Computed values

We ran r2SCAN+U on BiMnVO5 [P-1] and found that its ρ is 5.80 g/cm3 and its energy relative to the most stable decomposition products is -20 meV per atom.
When CaAl2P2 [P63/mmc] is calculated with GW (G0W0 from r2SCAN), the calculated E_gap is 1.2 eV.
When SmMg2H7 [P41212] is calculated with HSE06+D3, the ρ is 4.02 g/cm3 and the energy relative to the most stable decomposition products is 6 meV per atom.
When Ga4S [I4/m] is calculated with r2SCAN+rVV10, with independent particles, the imaginary refractive index k of the film at 193 nm is 2.27 and the film RI at 193 nm is 0.56.